compound, symmetry, system, method, calculated VBM–CBM gap [eV]
rhombohedral ordered Mg0.8Zn0.2S0.6Se0.4, R3m, -, rSCAN, 2.76
ScMoB2, Amm2, -, r²SCAN, 0.00
LaScF6, Fm-3m, on the lattice of LaGaF6, DD-r²SCANH, 12.71
cubic Al2AuPt, Fm-3m, cell parameters taken from PtPdAl2, GGA-PBEsol, 0.00